Relaxed structures from a DFT study of Ru on Al's site in YAl3N4 (Cm)

They can include metastable forms and reference structures, such as a clean host or a free molecule. Learned potentials proposed many of the starting structures, and made any amorphous part.

A periodic cell (Al26N36RuY9, charge -3, net moment 2 μB), relaxed in DD-RSH-CAM:
72
Lattice="0 -9.8123 0 9.1326 0 5.0285 -8.6343 -4.9061 5.0669" pbc="T T T"
N 0.131 -8.223 1.21
N 0.136 -4.827 1.217
N 0.092 -1.578 1.223
Al 1.824 -8.206 1.999
Al 1.831 -4.833 1.994
Al 1.798 -1.572 2.004
Al -1.296 -8.179 2.397
Al -1.276 -4.836 2.423
Al -1.347 -1.595 2.406
Al 4.541 -6.587 2.507
Al 4.465 -3.34 2.519
Al 4.539 -0.063 2.538
N -1.192 -6.504 3.339
N -1.232 -9.776 3.433
N -1.207 -3.201 3.419
N 4.578 -8.205 3.521
N 4.56 -4.987 3.548
N 4.573 -1.725 3.526
N 1.264 -11.338 3.834
N 1.241 -8.157 3.798
N 1.27 -4.763 3.767
N -4.626 -9.804 3.981
N 7.159 -6.583 3.982
N -4.562 -6.526 4.042
N -4.502 -13.044 4.063
N 7.025 -3.362 4.052
N 6.971 -9.876 4.158
Al 0.454 -6.442 4.295
Al 0.38 -9.742 4.372
Al 0.416 -3.157 4.396
Al -5.489 -11.452 4.504
Al -5.463 -8.155 4.535
Al 6.226 -8.229 4.51
Al 6.191 -1.675 4.544
Al 6.203 -4.975 4.558
Al -5.417 -4.868 4.572
Y -2.72 -9.964 5.046
Y 3.076 -11.444 5.098
Y 3.035 -8.059 5.125
Y -2.608 -6.676 5.097
Y 3.006 -4.94 5.172
Y -2.546 -3.424 5.192
N 1.043 -6.389 6.077
N 0.338 -12.748 6.345
N 3.335 -9.759 6.371
N -2.772 -8.374 6.417
N 3.651 -6.517 6.441
N -2.727 -5.09 6.445
N 3.43 -3.264 6.414
N -2.587 -11.539 6.474
N -5.844 -11.432 6.494
N -5.852 -8.14 6.506
N -5.827 -4.896 6.537
N 5.984 -11.447 6.59
N 0.048 -9.718 6.599
N 6.07 -8.183 6.581
N 6.104 -4.879 6.578
Ru -0.596 -5.752 6.911
Al -0.834 -11.434 7.141
Al 5.049 -9.781 7.134
Al 5.245 -6.525 7.212
Al 5.103 -3.267 7.202
Al -1.123 -8.22 7.261
Al 1.89 -9.752 7.533
Al 1.91 -3.215 7.479
Al 2.186 -6.474 7.565
N 2.037 -11.406 8.505
N 2.097 -8.135 8.522
N 2.164 -4.822 8.525
Y 0.394 -4.904 9.858
Y 0.435 -8.111 9.958
Y 0.483 -11.429 10.062

A periodic cell (Al26N36RuY9, charge -1), relaxed in DD-RSH-CAM:
72
Lattice="0 -9.8123 0 9.1326 0 5.0285 -8.6343 -4.9061 5.0669" pbc="T T T"
N 0.123 -8.213 1.277
N 0.161 -4.907 1.315
N 0.123 -1.602 1.278
Al 1.829 -8.205 2.041
Al 1.829 -1.608 2.041
Al 1.867 -4.906 2.058
Al -1.326 -8.175 2.441
Al -1.313 -4.908 2.433
Al -1.326 -1.64 2.442
Al 4.51 -9.814 2.571
N -1.228 -9.814 3.436
N -1.194 -6.537 3.42
N 4.727 -4.907 3.405
N -1.196 -3.28 3.421
N 4.61 -8.118 3.501
N 4.608 -1.695 3.503
N 1.274 -8.199 3.876
N 1.348 -4.905 3.914
N 1.271 -1.614 3.875
N -4.617 -9.812 3.977
N -4.576 -6.527 4.018
N -4.575 -3.286 4.018
N 6.943 -9.812 4.113
Al 0.393 -9.812 4.409
Al 0.43 -6.542 4.419
Al 6.341 -4.906 4.427
Al 0.429 -3.273 4.419
Al -5.488 -11.46 4.488
Al -5.488 -8.165 4.489
Al 6.234 -8.15 4.504
Al -5.512 -4.907 4.511
Al 6.233 -1.662 4.505
Y 3.26 -4.909 5.04
Y 3.114 -11.477 5.087
Y -2.697 -9.813 5.059
Y 3.119 -8.155 5.087
Y -2.62 -6.481 5.12
Y -2.619 -3.334 5.123
N -2.555 -11.467 6.398
N 3.371 -9.816 6.38
N -2.556 -8.159 6.398
N 0.272 -6.674 6.365
N 3.414 -6.52 6.407
N 3.416 -3.299 6.407
N 0.273 -3.138 6.364
N -5.821 -11.453 6.501
N 0.125 -9.812 6.512
N -5.821 -8.172 6.5
N -5.821 -4.906 6.54
N 6.057 -4.908 6.496
N 6.021 -8.155 6.557
N -2.687 -4.909 6.56
N 6.023 -1.658 6.557
Al -0.823 -11.459 7.114
Al 5.073 -9.813 7.131
Al -0.824 -8.166 7.114
Al 5.097 -6.534 7.166
Ru -0.795 -4.904 7.165
Al 5.099 -3.281 7.166
Al -4.054 -11.456 7.507
Al 1.911 -9.814 7.512
Al -4.054 -8.17 7.508
Al 1.913 -6.545 7.477
Al 1.915 -3.272 7.477
N 2.035 -11.456 8.485
N 2.034 -8.173 8.484
N 1.992 -4.908 8.479
N -1.415 -11.462 9.003
N -1.416 -8.162 9.003
Y 0.354 -4.907 9.982
Y 0.52 -11.453 10.074
Y 0.519 -8.174 10.074

A periodic cell (Al26N36RuY9, charge -1, net moment 2 μB), relaxed in DD-RSH-CAM:
72
Lattice="0 -9.8123 0 9.1326 0 5.0285 -8.6343 -4.9061 5.0669" pbc="T T T"
N 0.132 -8.185 1.303
N 0.151 -4.908 1.326
N 0.132 -1.631 1.303
Al 1.846 -8.196 2.043
Al 1.846 -1.617 2.042
Al 1.856 -4.906 2.072
Al -1.33 -8.171 2.448
Al -1.329 -1.646 2.449
Al -1.316 -4.909 2.452
N -1.216 -9.815 3.431
N -1.203 -6.539 3.443
N 4.708 -4.908 3.425
N -1.205 -3.278 3.443
N 4.652 -8.144 3.475
N 4.651 -1.672 3.476
N 1.299 -8.202 3.878
N 1.319 -4.906 3.934
N 1.297 -1.609 3.877
N -4.621 -9.812 3.978
N -4.611 -6.526 4.002
N -4.61 -3.286 4.002
N 7.018 -9.813 4.153
Al 0.405 -9.812 4.413
Al 0.426 -6.573 4.431
Al 6.327 -4.907 4.437
Al 0.426 -3.24 4.43
Al -5.506 -11.453 4.486
Al -5.507 -8.172 4.486
Al 6.263 -8.154 4.503
Al -5.54 -4.907 4.475
Al 6.263 -1.659 4.503
Y 9.038 -0.002 4.978
Y 3.153 -11.463 5.063
Y -2.694 -9.813 5.051
Y 3.155 -8.167 5.064
Y -2.662 -6.503 5.109
Y 3.232 -4.909 5.051
Y -2.662 -3.311 5.11
N 0.258 -12.854 6.363
N -2.569 -11.453 6.396
N 3.364 -9.815 6.376
N -2.569 -8.174 6.397
N 0.259 -6.771 6.364
N 3.395 -6.535 6.397
N 3.396 -3.283 6.396
N -5.818 -11.448 6.509
N 0.116 -9.812 6.506
N -5.817 -8.178 6.509
N -5.814 -4.906 6.512
N -2.58 -4.907 6.509
N 6.046 -4.907 6.509
N 6.015 -8.154 6.557
N 6.017 -1.659 6.557
Al -0.833 -11.433 7.106
Al 5.064 -9.813 7.134
Al -0.833 -8.192 7.106
Al 5.078 -6.535 7.157
Al 5.079 -3.279 7.157
Ru -0.681 -4.903 7.269
Al -4.048 -11.452 7.513
Al 1.894 -9.815 7.5
Al -4.048 -8.176 7.514
Al 1.878 -6.579 7.453
Al 1.879 -3.238 7.453
Al -4.052 -4.908 7.585
N 1.928 -4.908 8.425
N 2.023 -11.447 8.489
N 2.023 -8.182 8.489
N -1.424 -11.453 9.008
N -1.425 -8.172 9.008
Y 0.506 -11.449 10.076
Y 0.505 -8.179 10.076

A periodic cell (Al26N36RuY9, charge +1, net moment 2 μB), relaxed in DD-RSH-CAM:
72
Lattice="0 -9.8123 0 9.1326 0 5.0285 -8.6343 -4.9061 5.0669" pbc="T T T"
N 0.144 -8.178 1.33
N 0.136 -4.899 1.337
N 0.142 -1.622 1.332
Al 1.855 -8.173 2.069
Al 1.851 -4.897 2.063
Al 1.853 -1.622 2.07
Al -1.338 -8.172 2.448
Al -1.346 -4.899 2.437
Al 4.583 -9.806 2.547
Al -1.338 -1.627 2.451
N -1.227 -9.805 3.436
N -1.233 -6.534 3.442
N 4.717 -4.897 3.413
N -1.235 -3.266 3.446
N 4.672 -8.139 3.451
N 4.671 -1.656 3.457
N 1.281 -8.173 3.93
N 1.299 -4.896 3.929
N 1.277 -1.62 3.931
N -4.633 -9.801 3.969
N 7.078 -9.796 4.046
N -4.627 -6.518 3.987
N -4.626 -3.273 3.987
Al 0.387 -9.802 4.435
Al 0.409 -6.534 4.384
Al 6.319 -4.895 4.45
Al 0.408 -3.261 4.387
Al -5.514 -11.434 4.489
Al -5.514 -8.169 4.49
Al 6.267 -8.133 4.495
Al -5.534 -4.896 4.499
Al 6.268 -1.655 4.497
Y -2.712 -9.803 5.042
Y 9.069 -9.807 5.025
Y 3.227 -4.898 5.026
Y -8.625 -11.442 5.064
Y 3.175 -11.45 5.058
Y -8.627 -8.168 5.064
Y 3.18 -8.16 5.056
Y -2.695 -6.495 5.071
Y -2.697 -3.299 5.075
N -2.574 -11.461 6.377
N 3.351 -9.804 6.378
N -2.576 -8.145 6.376
N 0.155 -6.565 6.446
N 3.379 -6.518 6.383
N 3.381 -3.279 6.384
N -5.825 -11.437 6.515
N 0.094 -9.802 6.519
N -5.825 -8.168 6.515
N 6.015 -8.154 6.519
N -5.779 -4.899 6.534
N -2.492 -4.901 6.547
N 6.031 -4.896 6.497
N 0.162 -3.228 6.455
N 6.017 -1.637 6.521
Al -0.888 -11.405 7.147
Al 5.053 -9.802 7.126
Al -0.89 -8.199 7.145
Al 5.073 -6.524 7.136
Al 5.074 -3.269 7.136
Ru -0.705 -4.9 7.18
Al -4.059 -11.436 7.501
Al 1.893 -9.804 7.506
Al -4.059 -8.171 7.502
Al 1.954 -6.543 7.522
Al 1.954 -3.252 7.522
N 2.008 -11.44 8.487
N 2.007 -8.167 8.486
N 1.958 -4.897 8.482
N -1.427 -11.441 9.009
N -1.428 -8.158 9.007

A periodic cell (Al26N36RuY9, charge +1), relaxed in DD-RSH-CAM with forces of up to 0.15 eV/Å left:
72
Lattice="0 -9.8123 0 9.1326 0 5.0285 -8.6343 -4.9061 5.0669" pbc="T T T"
Y 0.009 -6.531 0.005
Y 0.008 -3.264 0.004
N 0.145 -8.182 1.329
N 0.137 -4.898 1.347
N 0.144 -1.615 1.329
Al 1.852 -8.173 2.074
Al 1.849 -4.897 2.071
Al 1.852 -1.62 2.072
Al -1.336 -8.176 2.445
Al -1.35 -4.9 2.442
Al -1.336 -1.622 2.446
N -1.223 -9.805 3.436
N 4.68 -8.148 3.447
N -1.24 -6.537 3.44
N 4.706 -4.897 3.425
N -1.24 -3.263 3.441
N 4.678 -1.645 3.449
N 1.276 -8.167 3.944
N 1.285 -4.897 3.944
N 1.273 -1.626 3.942
N -4.625 -9.802 3.97
N 7.135 -9.803 3.951
N -4.632 -6.527 3.979
N -4.633 -3.266 3.978
Al 0.387 -9.803 4.443
Al 0.395 -6.535 4.387
Al 0.395 -3.259 4.385
Al -5.514 -11.43 4.494
Al -5.513 -8.174 4.494
Al 6.28 -8.132 4.464
Al -5.526 -4.897 4.498
Al 6.311 -4.897 4.456
Al 6.28 -1.662 4.465
Y -2.707 -9.802 5.049
Y 9.088 -9.805 5.005
Y 3.215 -4.9 5.037
Y 3.184 -11.444 5.053
Y 3.189 -8.167 5.053
Y -2.709 -6.508 5.069
Y -2.711 -3.282 5.069
N -2.574 -11.45 6.387
N 3.35 -9.806 6.381
N -2.574 -8.153 6.387
N 3.372 -6.529 6.383
N 3.373 -3.27 6.381
N -5.825 -11.437 6.525
N 0.098 -9.802 6.521
N -5.826 -8.169 6.525
N 6.023 -8.168 6.495
N 0.152 -6.571 6.525
N -5.789 -4.897 6.535
N -2.525 -4.895 6.486
N 6.024 -4.897 6.498
N 0.154 -3.22 6.523
N 6.024 -1.626 6.496
Al 5.053 -9.803 7.123
Al 5.07 -6.53 7.129
Ru -0.71 -4.894 7.135
Al 5.07 -3.265 7.13
Al -0.89 -11.394 7.158
Al -0.891 -8.208 7.158
Al -4.057 -11.435 7.506
Al 1.894 -9.805 7.512
Al -4.057 -8.171 7.506
Al 1.954 -6.552 7.539
Al 1.955 -3.245 7.539
Al -4.046 -14.709 7.577
N 2.012 -11.432 8.504
N 2.011 -8.177 8.503
N 1.983 -4.898 8.487
N -1.427 -11.435 9.015
N -1.428 -8.169 9.015

A periodic cell (Al26N36RuY9, charge -2, net moment 1 μB), relaxed in DD-RSH-CAM:
72
Lattice="0 -9.8123 0 9.1326 0 5.0285 -8.6343 -4.9061 5.0669" pbc="T T T"
N 0.139 -8.217 1.231
N 0.103 -1.571 1.227
N 0.131 -4.843 1.251
Al 1.843 -8.196 2.002
Al 1.836 -4.841 2.006
Al 1.814 -1.568 2.004
Al -1.304 -8.17 2.4
Al -1.295 -4.85 2.435
Al -1.33 -1.591 2.417
Al 4.468 -3.346 2.508
Al 4.564 -0.079 2.546
N -1.222 -9.764 3.431
N -1.19 -6.508 3.382
N -1.212 -3.206 3.431
N 4.619 -8.211 3.479
N 4.585 -4.996 3.533
N 4.574 -1.738 3.524
N 1.266 -11.325 3.826
N 1.278 -8.135 3.825
N 1.286 -4.775 3.798
N -4.62 -9.796 3.972
N 7.185 -6.596 3.961
N -4.567 -6.52 4.031
N 6.983 -0.104 4.038
N -4.502 -13.049 4.061
N 7.042 -3.387 4.066
Al 0.467 -6.445 4.292
Al 0.388 -9.728 4.388
Al 0.422 -3.145 4.402
Al -5.484 -11.444 4.498
Al -5.476 -8.157 4.524
Al 6.256 -8.236 4.453
Al -5.441 -4.863 4.548
Al 6.194 -1.709 4.536
Al 6.223 -4.998 4.552
Y -2.712 -9.95 5.036
Y 3.068 -11.455 5.102
Y 3.111 -8.101 5.081
Y -2.629 -6.669 5.101
Y 3.051 -4.919 5.146
Y -2.555 -3.426 5.191
N 0.771 -6.343 6.163
N 0.369 -12.705 6.329
N 3.34 -9.771 6.37
N -2.753 -8.359 6.416
N 3.555 -6.53 6.429
N 3.44 -3.268 6.422
N -2.568 -11.535 6.452
N -5.834 -11.429 6.494
N 6.06 -8.185 6.536
N -5.852 -8.145 6.502
N -2.622 -5.094 6.511
N -5.791 -4.894 6.527
N 0.051 -9.691 6.587
N 6.083 -4.906 6.572
N 6.006 -1.632 6.573
Al -0.812 -11.422 7.122
Al 5.053 -9.792 7.126
Ru -0.738 -5.706 7.102
Al 5.185 -6.533 7.187
Al 5.112 -3.268 7.198
Al -1.124 -8.233 7.287
Al 1.908 -13.013 7.473
Al -4.081 -11.49 7.546
Al 1.888 -9.748 7.526
Al 2.111 -6.473 7.564
N 2.044 -11.398 8.504
N 2.075 -8.128 8.515
N 2.133 -4.822 8.52
Y 0.39 -4.897 9.878
Y 0.444 -8.126 9.99
Y 0.5 -11.429 10.064

A periodic cell (Al26N36RuY9, charge +2, net moment 3 μB), relaxed in DD-RSH-CAM with forces of up to 0.26 eV/Å left:
72
Lattice="0 -9.8123 0 9.1326 0 5.0285 -8.6343 -4.9061 5.0669" pbc="T T T"
Y -0.012 -9.806 0.063
N 0.146 -8.155 1.35
N 0.137 -4.898 1.336
N 0.146 -1.643 1.351
Al 1.853 -8.152 2.082
Al 1.854 -4.897 2.058
Al 1.853 -1.643 2.083
Al -1.35 -4.898 2.429
Al 4.521 -9.802 2.539
Al -1.341 -8.167 2.455
Al -1.341 -1.629 2.456
N -1.226 -9.804 3.431
N 4.692 -8.156 3.44
N -1.248 -6.531 3.447
N 4.72 -4.895 3.412
N -1.25 -3.268 3.449
N 4.692 -1.634 3.441
N 1.286 -8.168 3.946
N 1.293 -4.898 3.92
N 1.282 -1.629 3.947
N -4.631 -9.803 3.963
N 7.143 -9.8 4.002
N -4.627 -6.517 3.983
N -4.629 -3.276 3.981
Al 0.388 -9.804 4.437
Al 0.407 -6.527 4.366
Al 0.405 -3.272 4.366
Al -5.515 -11.432 4.485
Al -5.513 -8.173 4.486
Al 6.271 -8.108 4.5
Al -5.532 -4.898 4.495
Al 6.316 -4.896 4.456
Al 6.272 -1.684 4.499
Y -2.711 -9.8 5.033
Y 3.215 -4.9 5.018
Y 3.188 -11.451 5.059
Y -8.625 -11.432 5.063
Y -8.626 -8.176 5.062
Y 3.192 -8.16 5.059
Y -2.705 -6.51 5.065
Y -2.709 -3.279 5.065
N -2.57 -11.461 6.369
N 3.352 -9.806 6.374
N -2.571 -8.14 6.369
N 3.377 -6.516 6.381
N 3.378 -3.284 6.38
N -5.818 -11.439 6.517
N 0.093 -9.803 6.519
N -5.819 -8.168 6.517
N 6.021 -8.159 6.497
N 0.142 -6.514 6.456
N -5.791 -4.898 6.532
N 6.029 -4.897 6.492
N 0.142 -3.283 6.459
N 6.022 -1.634 6.497
N -2.48 -4.895 6.562
Al 5.052 -9.803 7.123
Al 5.073 -6.521 7.13
Al 5.073 -3.275 7.129
Al -0.898 -11.392 7.155
Al -0.897 -8.211 7.154
Ru -0.77 -4.896 7.217
Al -4.055 -11.431 7.495
Al 1.894 -9.803 7.503
Al -4.056 -8.172 7.495
Al 1.971 -6.536 7.537
Al 1.973 -3.26 7.539
N 2.005 -11.442 8.483
N 2.006 -8.165 8.483
N 1.945 -4.898 8.502
N -1.428 -11.44 9.008
N -1.428 -8.163 9.006

A periodic cell (Al26N36RuY9, charge +2, net moment 1 μB), relaxed in DD-RSH-CAM with forces of up to 0.14 eV/Å left:
72
Lattice="0 -9.8123 0 9.1326 0 5.0285 -8.6343 -4.9061 5.0669" pbc="T T T"
Y -0.007 -9.805 0.034
Y 0.011 -6.527 0.005
N 0.15 -8.168 1.347
N 0.138 -4.898 1.348
N 0.149 -1.63 1.346
Al 1.855 -8.157 2.083
Al 1.854 -4.897 2.066
Al 1.855 -1.637 2.082
Al -1.339 -8.175 2.449
Al -1.356 -4.9 2.433
Al -1.338 -1.624 2.449
N -1.221 -9.806 3.431
N 4.703 -8.166 3.434
N -1.253 -6.536 3.44
N 4.708 -4.897 3.425
N -1.253 -3.265 3.44
N 4.702 -1.627 3.435
N 1.278 -4.897 3.935
N -4.623 -9.803 3.963
N 1.278 -8.162 3.955
N -4.638 -6.524 3.972
N -4.64 -3.269 3.971
N 1.275 -1.632 3.954
Al 0.386 -9.803 4.446
Al 0.392 -6.528 4.357
Al 0.392 -3.267 4.356
Al -5.514 -11.426 4.491
Al -5.512 -8.179 4.492
Al 6.282 -8.102 4.472
Al -5.525 -4.897 4.499
Al 6.305 -4.897 4.466
Al 6.282 -1.691 4.473
Y -2.706 -9.799 5.04
Y 3.205 -4.9 5.031
Y -2.724 -13.072 5.057
Y 3.196 -11.445 5.051
Y -8.624 -8.176 5.071
Y 3.2 -8.166 5.051
Y -2.722 -6.527 5.058
N -2.569 -11.448 6.382
N 3.348 -9.806 6.376
N -2.57 -8.152 6.382
N 3.367 -6.527 6.381
N 3.368 -3.272 6.379
N -5.818 -11.437 6.526
N 0.095 -9.801 6.526
N -5.819 -8.169 6.527
N 6.027 -8.171 6.475
N 0.128 -6.514 6.544
N -5.79 -4.898 6.535
N -2.503 -4.893 6.488
N 6.02 -4.898 6.495
N 0.132 -3.278 6.542
N 6.029 -1.623 6.476
Al 5.051 -9.804 7.116
Al 5.068 -6.527 7.122
Al 5.068 -3.269 7.122
Al -0.901 -11.379 7.17
Al -0.902 -8.223 7.17
Ru -0.765 -4.894 7.159
Al -4.055 -11.431 7.501
Al 1.895 -9.805 7.511
Al -4.055 -8.174 7.501
Al -4.089 -14.709 7.566
Al 1.978 -6.545 7.564
Al 1.979 -3.252 7.564
N 2.01 -11.433 8.502
N 2.011 -8.177 8.502
N 1.977 -4.898 8.513
N -1.428 -11.429 9.016
N -1.429 -8.175 9.016
N -1.447 -4.897 8.962

A periodic cell (Al26N36RuY9, charge +3, net moment 2 μB), relaxed in HSE06 with forces of up to 0.11 eV/Å left:
72
Lattice="0 -9.8123 0 9.1326 0 5.0285 -8.6343 -4.9061 5.0669" pbc="T T T"
Y -0.003 -9.812 0.013
N 0.166 -8.172 1.343
N 0.166 -1.645 1.339
N 0.167 -4.911 1.352
Al 1.981 -4.905 1.932
Al 1.932 -8.22 1.998
Al 1.929 -1.596 1.998
Al -1.461 -4.909 2.304
Al -1.413 -8.221 2.37
Al -1.409 -1.598 2.37
Al 4.552 -9.813 2.55
N -1.306 -6.543 3.298
N -1.305 -3.278 3.301
N -1.248 -9.816 3.396
N 4.661 -4.907 3.424
N 4.674 -8.168 3.457
N 4.674 -1.645 3.459
Al 0.464 -6.541 3.705
Al 0.462 -3.272 3.724
N 1.334 -4.905 3.775
N 1.299 -8.184 3.853
N 1.295 -1.627 3.854
N -4.577 -9.814 3.97
N 7.1 -9.812 4.024
N -4.558 -6.543 3.997
N 7.161 -6.511 4.012
N -4.559 -3.269 3.996
N 7.16 -3.303 4.014
Al 0.379 -9.811 4.367
Al -5.457 -11.434 4.496
Al -5.454 -8.191 4.497
Al 6.24 -8.099 4.524
Al -5.428 -4.907 4.54
Al 6.248 -4.907 4.494
Al 6.239 -1.715 4.525
Y -2.628 -6.531 5.049
Y 3.152 -11.472 5.069
Y -2.675 -9.806 5.066
Y 3.154 -8.158 5.071
Y 3.158 -4.911 5.053
Y -2.631 -3.279 5.05
N -2.547 -11.478 6.396
N 3.328 -9.816 6.368
N -2.546 -8.14 6.397
N 3.334 -6.527 6.416
N 3.334 -3.292 6.413
N -5.774 -11.468 6.488
N -5.774 -8.158 6.488
N 5.982 -8.184 6.478
N -5.718 -4.908 6.519
N -2.478 -4.905 6.54
N 5.951 -4.907 6.469
N 5.984 -1.63 6.48
N 0.095 -9.812 6.561
N 0.082 -13.137 7.014
N 0.08 -6.489 7.032
Al 5.025 -9.814 7.122
Al 5.05 -6.541 7.139
Al 5.049 -3.275 7.136
Al -0.919 -11.377 7.252
Al -0.919 -8.245 7.255
Ru -0.81 -4.904 7.304
Al -4.043 -11.451 7.513
Al 1.903 -9.814 7.532
Al -4.042 -8.174 7.513
Al 2.029 -6.532 7.686
Al 2.031 -3.285 7.685
N 2.061 -11.428 8.538
N 2.062 -8.203 8.54
N 2.097 -4.908 8.636
Y 0.512 -11.445 10.075
Y 0.511 -8.187 10.076

A periodic cell (Al26N36RuY9, charge +3, net moment 2 μB), relaxed in DD-RSH-CAM with forces of up to 0.15 eV/Å left:
72
Lattice="0 -9.8123 0 9.1326 0 5.0285 -8.6343 -4.9061 5.0669" pbc="T T T"
Y 0.006 -0.003 0.007
N 0.167 -8.172 1.337
N 0.164 -4.911 1.341
N 0.166 -1.645 1.336
Al 1.975 -4.904 1.922
Al 1.93 -8.22 1.993
Al 1.926 -1.598 1.994
Al -1.456 -4.909 2.302
Al -1.407 -8.221 2.365
Al -1.405 -1.598 2.368
Al 4.558 -9.814 2.547
N -1.3 -6.543 3.295
N -1.298 -3.277 3.299
N -1.244 -9.815 3.393
N 4.663 -4.907 3.425
N 4.676 -8.169 3.457
N 4.677 -1.643 3.46
Al 0.467 -6.54 3.692
Al 0.464 -3.274 3.724
N 1.3 -8.18 3.846
N 1.334 -4.906 3.762
N 1.296 -1.631 3.848
N -4.575 -9.812 3.972
N 7.102 -9.811 4.038
N -4.557 -6.546 3.994
N 7.155 -6.511 4.017
N -4.559 -3.267 3.992
N 7.153 -3.304 4.019
Al 0.382 -9.811 4.356
Al -5.457 -11.432 4.494
Al -5.458 -8.192 4.495
Al 6.238 -8.101 4.524
Al -5.42 -4.908 4.54
Al 6.246 -4.907 4.495
Al 6.24 -1.712 4.525
Y -2.627 -6.53 5.042
Y 3.153 -4.912 5.049
Y -2.632 -3.275 5.041
Y 3.15 -11.472 5.069
Y -2.671 -9.813 5.066
Y 3.151 -8.157 5.069
N -2.549 -11.481 6.395
N 3.329 -9.815 6.367
N -2.548 -8.139 6.394
N 3.33 -6.526 6.415
N 3.332 -3.293 6.41
N -5.775 -11.466 6.487
N -5.774 -8.159 6.488
N 5.98 -8.183 6.481
N -5.717 -4.909 6.521
N -2.472 -4.904 6.528
N 5.952 -4.907 6.473
N 5.983 -1.631 6.481
N 0.091 -9.81 6.571
N 0.074 -13.151 7.053
Al 5.024 -9.814 7.124
N 0.071 -6.476 7.081
Al 5.045 -6.539 7.134
Al 5.046 -3.276 7.133
Al -0.93 -11.38 7.261
Al -0.931 -8.241 7.265
Ru -0.83 -4.904 7.317
Al -4.04 -11.451 7.514
Al 1.908 -9.815 7.533
Al -4.039 -8.174 7.514
Al 2.036 -6.528 7.694
Al 2.041 -3.288 7.691
N 2.064 -11.429 8.537
N 2.064 -8.201 8.54
N 2.109 -4.906 8.64
Y 0.51 -11.448 10.069
Y 0.508 -8.183 10.07
